{"formula": "hexagonal ordered MnS0.5Se0.5", "sg": "P-6m2", "case": "uniaxial strain ∥ [1-100]: +1%", "xc": "PBE", "mean carrier speed at the Fermi energy [10⁵ m/s]": 2.920, "maximum atom-resolved spin moment [Bohr magnetons]": 3.593}
{"formula": "tetragonal ordered Ge0.75Si0.25", "sg": "P-4m2", "case": "(100) biaxial strain, ε = -2%", "xc": "r2SCAN", "strain energy E_s [meV per atom]": 10.52, "average in-plane stress (tensile positive) [GPa]": -3.914}
{"formula": "Al2O3", "sg": "R3m", "case": "+2.4% uniaxial strain along [0001], other dimensions held", "xc": "HSE06@PBE", "theoretical energy gap [eV]": 5.60, "expt.": "unstrained Al2O3 (phase not stated): band gap = 9.2 eV"}
{"formula": "monoclinic Al2Ga4P5Sb", "sg": "Cm", "xc": "PBEsol", "formation energy per atom [eV per atom]": -0.36}
{"formula": "orthorhombic Al8Co2CdCa", "sg": "Cmmm", "xc": "PBE", "volume [A^3/atom]": 18.1}
{"formula": "tetragonal Zr2HfN3", "sg": "I4/mmm", "case": "(100) biaxial strain, ε = -2%", "xc": "PBEsol", "N(E) within ~0.2 eV of E_F [states/eV per atom]": 0.296, "strain energy E_s [meV per atom]": 16.56, "average in-plane stress (tensile positive) [GPa]": -11.65}
{"formula": "trigonal MgCaLi2P2O8", "sg": "P-3", "xc": "SevenNet-0 (machine-learned potential)", "elastic stiffness constant C44 [GPa]": 45.79, "ν_VRH": 0.304, "polycrystalline longitudinal sound velocity [km s⁻¹]": 6.823, "polycrystalline transverse sound velocity [km s⁻¹]": 3.623, "θ_D from the mean sound velocity [K]": 546.2}
{"formula": "cubic nickel monogermanide", "sg": "P2_13", "xc": "PBEsol", "a [Å]": 4.660, "calculated density [g/cm3]": 8.622, "mean NN distance [Å]": 2.436}
{"formula": "trigonal ordered ZnS0.5Se0.5", "sg": "P3m1", "case": "P3m1 ordered phase, 25% dissimilar pairs", "xc": "PET-OMat-S (machine-learned potential)", "formation energy per atom [eV per atom]": -0.75}
{"formula": "trigonal ordered Cd0.5Zn0.5Te", "sg": "P3m1", "xc": "PBEsol", "incompressibility [GPa]": 45}
{"formula": "TiFe5O8", "sg": "R-3m", "xc": "PBE+U", "volume [A^3/atom]": 11.3}
{"formula": "trigonal LuAlO3", "sg": "P3m1", "xc": "PBE", "volume [A^3/atom]": 12.1}
{"formula": "tetragonal InTlMg2H6", "sg": "P4/mmm", "case": "(100) biaxial strain, ε = +3.6%", "xc": "PBE", "volume [A^3/atom]": 13.6}
{"formula": "cubic perovskite rubidium lead triiodide", "xc": "r2SCAN", "softest optical mode frequency at q = 0 (negative if unstable) [cm⁻¹]": -29.00}
{"formula": "rhombohedral Ga2InScO6", "sg": "R3", "xc": "HSE06", "theoretical minimum direct band gap [eV]": 4.575}
{"formula": "orthorhombic VTi5O10", "sg": "Amm2", "case": "(001) biaxial strain, ε = +2%", "xc": "PBEsol", "a [Å]": 10.03, "b [Å]": 3.858, "lattice constant c [Å]": 9.420, "calculated density [g/cm3]": 4.102, "mean NN distance [Å]": 1.927, "min. V–1NN distance [Å]": 1.939}
{"formula": "rhombohedral nickel monoaluminide", "sg": "R-3m", "case": "(0001) biaxial strain, ε = +3%", "xc": "PBEsol", "a [Å]": 2.782, "lattice constant c [Å]": 11.40, "calculated density [g/cm3]": 5.584, "mean NN distance [Å]": 2.489, "min. Al–1NN distance [Å]": 2.489, "distance from aluminum to the furthest atom in its first coordination sphere [Å]": 2.782, "expt.": "unstrained NiAl (Pm-3m): density = 5.86 g/cm³"}
{"formula": "FeAg", "sg": "P4/mmm", "xc": "rSCAN", "N(E) within ~0.2 eV of E_F [states/eV per atom]": 0.603, "mean carrier speed at the Fermi energy [10⁵ m/s]": 5.416, "near-E_F spin polarization [%]": -54.99, "maximum atom-resolved spin moment [Bohr magnetons]": 3.102}
{"formula": "hexagonal TiSi2C3", "sg": "P6_3mc", "xc": "PBE", "theoretical minimum direct band gap [eV]": 1.142}
{"formula": "Li3PS4", "sg": "I-42m", "case": "+1% uniaxial strain along [110]", "xc": "PBEsol", "a [Å]": 5.574, "lattice constant c [Å]": 9.882, "calculated density [g/cm3]": 1.948, "mean NN distance [Å]": 2.195, "min. P–1NN distance [Å]": 2.054, "distance from phosphorus to the furthest atom in its first coordination sphere [Å]": 2.055}
{"formula": "hexagonal AlAg", "sg": "P-6m2", "xc": "PBEsol", "softest optical mode frequency at q = 0 (negative if unstable) [cm⁻¹]": 135.3}
{"formula": "orthorhombic MoW2TaP4", "sg": "Amm2", "xc": "r2SCAN", "volume [A^3/atom]": 14.8}
{"formula": "hexagonal ZnPtLa2Ge2", "sg": "P-6m2", "case": "lattice parameters set to La2PtCdGe2 values", "xc": "PBE", "N(E) within ~0.2 eV of E_F [states/eV per atom]": 0.527}
{"formula": "rhombohedral yttrium monoaluminate", "sg": "R-3c", "case": "(0001) biaxial strain, ε = +1%", "xc": "LDA", "theoretical energy gap [eV]": 5.00}